1. missing O atom with 2 H atoms added, near the boundary of amorphous La₂O₃ on amorphous HfO₂, 0.5 Å into the amorphous HfO2 from interface 1: HSE (remark: one site in one model; this method missed its lab check) isotropic La-139 hyperfine coupling of the atom with the most spin (charge state -1) 257.4 MHz